Calculated properties

Crystal & Symmetry & Method & Result \\
\hline
K2Ni(CN)2 & P4_2/mnm, #136 & r2SCAN+rVV10 & formation energy from the elements -0.25 eV/atom \\
ScTi2Mo2Tc2(10-10) slab & R-3m, #166 & r²SCAN & specific surface energy 2.61 J m⁻² \\